Compound  Space group  System  Functional  Result
tetragonal Tl₉SmTe₆  I4/m  Sb at the Te position (10-fold site), x_Sb = 16.7%  DFT-PBEsol  N(E) within ~0.4 eV of EF 0.841 states/eV per atom; spin polarization near EF 56.52 %; total magnetization of the cell 5.357 Bohr magnetons; highest spin moment of any atom 5.411 Bohr magnetons
hexagonal Rh₆CaAs₄  P6̄m2  Ge at the As position (9-fold site), 1-in-12 replacement  rev-vdW-DF2  N(E) within ~0.4 eV of EF 0.473 states/eV per atom
tetragonal InZnPd₂  P4/mmm  Cd at the In position, 1-in-8 replacement  DFT-PBEsol  N(E) within ~0.4 eV of EF 0.372 states/eV per atom
orthorhombic AlLa₂Si  Pmc2₁  neutral vacant Al site, calculated in a cell of 32 atoms  HISS  N(E) within ~0.4 eV of EF 0.728 states/eV per atom
tetragonal Ta₂ZrN  P4/nmm  B at the N position, 1-in-8 replacement  DFT-PBEsol  N(E) within ~0.4 eV of EF 0.642 states/eV per atom
monoclinic Ta₃Zr₂Si₄  P2₁/c  -  DFT-HSE06  N(E) within ~0.4 eV of EF 0.288 states/eV per atom
Pt4Cu2Al9  P-1  neutral Al vacancy (next to 6 Al and 5 Pt), 30-atom cell  DFT-HSE06  N(E) within ~0.4 eV of EF 0.203 states/eV per atom
LaYPd5Ga2  P4/mmm  Pb substituting for Ga, 1 in 8  SG4  N(E) within ~0.4 eV of EF 0.487 states/eV per atom